First-principles data

beta-Zn2V2O7 (C2/m), (110) surface, 10.1 Å film / r2SCAN / mean NN distance 1.770 Å / distance between the top and bottom atomic planes of the slab 9.384 Å / minimum interatomic distance 1.705 Å
HfTi$_{2}$N$_{3}$ (10-10) (#164), d$_{slab}$ = 5.3 Å / PBEsol / mean NN distance 1.945 Å / distance between the top and bottom atomic planes of the slab 4.148 Å / minimum interatomic distance 1.908 Å
eta2-AlCu (100), d$_{slab}$ = 10.9 Å / PBE / mean NN distance 2.468 Å / distance between the top and bottom atomic planes of the slab 9.697 Å / minimum interatomic distance 2.348 Å
ordered Hf$_{0.5}$Zr$_{0.5}$C (11-20) (#187), d$_{slab}$ = 5.0 Å / PBEsol / mean NN distance 2.189 Å / distance between the top and bottom atomic planes of the slab 3.261 Å / minimum interatomic distance 2.143 Å
ordered CoGe$_{0.5}$Si$_{0.5}$ (001) (#4), d$_{slab}$ = 4.5 Å / PBE / mean NN distance 2.292 Å / distance between the top and bottom atomic planes of the slab 3.743 Å / minimum interatomic distance 2.220 Å
HfTiN (100) (#65), d$_{slab}$ = 13.9 Å / PBEsol / mean NN distance 2.109 Å / distance between the top and bottom atomic planes of the slab 12.93 Å / minimum interatomic distance 1.998 Å
Nb$_{4}$C$_{3}$ (11-20) (#160), d$_{slab}$ = 7.8 Å / PBEsol / mean NN distance 2.096 Å / distance between the top and bottom atomic planes of the slab 6.201 Å / minimum interatomic distance 2.010 Å
L11 CoPt (11-20), d$_{slab}$ = 5.3 Å / PBEsol / mean NN distance 2.470 Å / distance between the top and bottom atomic planes of the slab 3.948 Å / minimum interatomic distance 2.417 Å